ScZnAsO (space group R-3m, No. 166) by MACE-MPA-0 (machine-learned potential) (remark: without LO-TO splitting) => top zone-centre optical mode 462 1/cm
BeNa2SnS4 (space group I-4, No. 82) by GGA-PBEsol (remark: without LO-TO splitting) => top zone-centre optical mode 537 1/cm
LuWO4 (space group P2/c, No. 13) by r2SCAN meta-GGA (remark: without LO-TO splitting) => top zone-centre optical mode 838 1/cm
In3AlNAs3 (space group Pmm2, No. 25), at 2 gigapascals by GGA-PBEsol (remark: without LO-TO splitting) => top zone-centre optical mode 424 1/cm